According to HSE06 on r2SCAN geometries, a Zn atom (bonded to 4 O; 3.02 Å from the defect) at an O vacancy (charge +2; the missing O was bonded to 2 Ga and 1 Zn; nearest metals Ga at 2.2 Å, Zn at 2.3 Å, Ga at 2.6 Å, Zn at 3.0 Å and Ga at 3.3 Å) in amorphous InGaZnO<sub>4</sub> with a low mass density of 5.24 g cm⁻³ (remark: such values missed their lab check; a learned potential made the glass; the structure isn't a minimum in HSE06; includes a lasting rearrangement of the glass) has a quadrupole coupling C_Q of ⁶⁷Zn of 17.3 MHz.